crystal, symmetry, theory, remark, result
"film of MgBr2(0001) [P-3m1] on CdTe(100) [F-43m], coincidence cell 2", -, r2SCAN+rVV10 with HSE06 band edges, -, valence offset (film less substrate) -2.88 eV; conduction offset (film less substrate) 1.29 eV
Cd2TeF2, P-3m1, HSE, -, theoretical band gap 1.00 eV
NaCl(110) [Fm-3m] on top of CaBr2(010) [Pnnm], -, r2SCAN+rVV10, -, work of separation 0.282 J/m²; shortest distance across 2.76 Å; interface dipole -1.91 eV
film of ThOTe(001) [P4/nmm] on ZnF2(100) [P42/mnm], -, r2SCAN+rVV10 with HSE06 band edges, -, valence offset (film less substrate) 4.47 eV; conduction offset (film less substrate) -1.15 eV
ZrSe2/WS2 bilayer, -, HSE06 with r2SCAN's spin-orbit shift, -, theoretical lower sheet's gap 2.04 eV; theoretical upper sheet's gap 1.08 eV
Os(10-10) [P63/mmc] on top of PtSn(10-10) [P63/mmc], -, r2SCAN+rVV10, -, work of separation 3.35 J/m²; shortest distance across 2.71 Å; contact potential 0.709 eV
MgCl2(0001) [P-3m1] contacted by C(0001) [P63/mmc], -, r2SCAN+rVV10 with HSE06 band edges, this method failed a lab check: a barrier's change between two metals on one substrate, electron barrier 2.29 eV; hole barrier 4.71 eV
Mo2B(101) [I4/mcm] on top of ZnS(110) [F-43m], -, r2SCAN+rVV10, this method failed a lab check: work of separation, work of separation 2.13 J/m²
BeIn4Ga2F8, I-4m2, r2SCAN+rVV10, -, theoretical band gap 1.41 eV
Ca2Bi2O7, P3121, r²SCAN, -, magnetic moment 0.00 μB per atom
Co(0001) [P63/mmc] on top of MgCl2(0001) [P-3m1], -, r2SCAN+rVV10, this method failed a lab check: work of separation, work of separation 0.274 J/m²
Ti6IrGa (201) surface, Pm-3, GGA-PBEsol, -, work function 4.01 eV
Rh/BP(110) Schottky contact, -, r2SCAN with HSE06 band edges, this method failed a lab check: a barrier's change between two contacts on one III–V crystal; this method failed a lab check: a barrier's change between two nitrides or other such compounds on Si or Ge, electron barrier 1.48 eV; hole barrier 0.464 eV
Pt(001) on a Nb2O5(100) (B-type pentoxide structure) substrate, -, r2SCAN+rVV10, this method failed a lab check: a work of adhesion's change between two substrates, work of separation 1.16 J/m²; work of adhesion (at most twice the metal's surface energy) 1.16 J/m²; contact angle 122 degrees
YScO3, R-3, r²SCAN, -, electronic permittivity by r2SCAN 4.12
PbTe(100) [Fm-3m] on top of CrSi2(10-10) [P6222], -, r2SCAN+rVV10, -, shortest distance across 2.62 Å